crystal, functional, "dTS(ad–C), shortest, lowest-barrier hop [Å]", "perpendicular height at the transition state for the most favourable hop, referenced to the clean surface's highest atom [Å]", Bader charge at the saddle point of the lowest-barrier hop [e], magnitude of the Hirshfeld atomic spin population N↑ − N↓ of the adatom at the easiest hop's saddle point [Bohr magnetons]
single osmium adatom on a bare TaC(100) surface, r²SCAN+rVV10, 2.00, 1.60, -0.30, 0.00